At the DFT (PBEsol) level, neutral antisite Te on the Ti sublattice (TeTi) in a sheet of TiSTe (+3% equibiaxial in-plane strain on a 36-atom cell, with the pure elements as reservoirs) shows a defect formation energy of 3.6 eV.
At the DFT (LDA) level, a neutral vacancy on the Te sublattice (VTe) (site 1 of 4) in Zn2MgTe3 [P-4m2] (24-atom simulation cell) shows a calculated widest gap near the Fermi level of 1.380 eV and a calculated gap between filled and empty levels of 1.380 eV.
According to DFT (PBE), Pb3GeSn2(11-20) surface [P3m1] (7.1 Å thick layer) has an electron affinity of 4.0 eV.
According to DFT (PBEsol), delta-hafnium nitride(001) surface (9.0 Å thick layer) has a work function of 2.2 eV. In experiments on HfN (Fm-3m), the work function is 3.7 eV.
According to DFT (PBEsol), ordered Ba2MgInSi1.5Ge0.5 [Fmm2] has a density of states within about 0.4 eV of the Fermi level of 0.487 states/eV per atom and an energy of mixing from Ba2MgInGe2 and Ba2MgInSi2 in the Pmm2 structure of 1.293 meV/atom.
According to DFT (PBEsol), hexagonal lithium phosphide(10-10) surface [P63/mmc] (14.6 Å thick layer) has a surface energy of 1.5 J/m².
According to DFT (r2SCAN), ordered PtGe0.5Si0.5 [Pm] has an energy of formation of -0.6 eV per atom.
At the PBE+D3(BJ) level, a sheet of TaTe2 [P63/mmc] (3 layers) shows a density of states within about 0.2 eV of the Fermi level of 0.828 states/eV per atom.
According to DFT (PBE), VNiSi [F-43m] has a lowest optical phonon at the zone centre (negative if imaginary) of 268.4 cm⁻¹.
According to LDA+U, HfTiN2Cl2 [P21/m] has a calculated smallest direct gap of 1.258 eV.
According to PET-OMAD-S+D3(BJ) (machine-learned potential), Bi3SbSe2Te4(010) surface [Cm] (4.3 Å thick layer) has a surface energy of 0.6 J/m².
According to RPBE, Zn substituting for Cu in Cu2O [Pn-3m] (1 in 16) (remark: doubtful: it includes the strain energy of another functional's geometry) has a substitution energy of 0.1 eV.
At the DFT (LDA) level, Al4YLa3O12 [Im-3m] (remark: doubtful) shows a hole mass (harmonic mean over directions) of 0.860 m_e.
At the PBEsol+U level, WTiO4 [I-4m2] shows a density of states within about 0.2 eV of the Fermi level of 0.333 states/eV per atom.
According to r2SCAN+rVV10, a sheet of SnTaS2Se2 [Pm] (2 ML) (remark: doubtful) has a work function of 5.4 eV.
According to DFT (PBE), ordered Hf1.5Ti0.5NbN3(100) surface [C2/m] (20.0 Å thick layer) has a surface energy of 1.3 J/m².
According to DFT (PBEsol), Ga2Al3As5 [Cm] (remark: doubtful: it relaxed to a cell whose proportions differ from the given one's by over 8%; without LO-TO splitting) has a top optical phonon of 378 cm⁻¹.
According to HSE06@PBE, the (010) surface of monoclinic Li2ZrO3 [C2/c] (13.6 Å film) has an electron affinity of 1.8 eV.
At the SevenNet-l3i5 (machine-learned potential) level, ordered Hg0.5Zn0.5Te [P-4m2] shows a volume of 33 Å³ per atom.
At the DFT (PBE) level, Al2FeMnF10 [C2/m] shows a shear modulus (Hill average) of 41.15 GPa, a Young's modulus (Hill average) of 108.0 GPa, a highest zone-centre vibration of the computed cell of 686.1 cm⁻¹ and a largest spin moment on one atom of 4.098 μB.
According to DFT (PBE), AlBAs2(11-20) surface [R3m] (16.7 Å thick layer) has a surface energy of 0.4 J/m².
At the DFT (PBE) level, a neutral vacancy on the Ti sublattice (VTi) in AlNi6Ti [P4/mmm] (32-atom simulation cell) shows a net spin moment of the cell of 4.925 μB and a largest spin moment on one atom of 0.283 μB.
According to PBE+D3(BJ), a sheet of Al6Te2SSe3 (remark: doubtful: it includes the strain energy of another functional's geometry) has an energy of formation of -0.5 eV per atom.
At the PET-OMat-S (machine-learned potential) level, a Sb atom occupying a Ge lattice site (SbGe) (4-fold site) in Ge2SiN4 [R3m] (substituted fraction x = 1/8) shows a substitution energy of 2.2 eV.
At the DFT (LDA) level, a sheet of ordered W0.5Mo0.5Te2 [Pmmn] (1 ML) shows a cleavage energy of 0.3 J/m².
At the rSCAN level, a sheet of WSSe [R3m] (3 ML) (remark: doubtful) shows an electron affinity of 3.4 eV.
According to r2SCAN+rVV10, ordered Hf0.5Zr0.5SnSe4 [C2] has a mean electron mass of 0.60 electron masses.
According to DFT (PBE), Zr2HfN3 [I4/mmm] has a volume of 12 Å³ per atom.
According to PET-OMat-S (machine-learned potential), CuPtCo2 [Pmmm] has a lowest optical phonon at the zone centre (negative if imaginary) of 105.6 cm⁻¹.
At the DFT (LDA) level, ordered AlP0.5As0.5 [R3m] shows a mean electronic relative permittivity of 9.038, a long-wavelength refractive index (mean over directions) of 3.006 and a birefringence (extraordinary less ordinary index) of 0.000.
At the DFT (LDA) level, ordered Si0.5Ge0.5 [Pmma] shows a shear modulus (Hill average) of 61.54 GPa and a Young's modulus (Hill average) of 148.8 GPa.
According to HSE06@PBE, Ga2InPAs2(100) surface [Imm2] (8.1 Å thick layer) has a calculated smallest direct gap of 1.865 eV.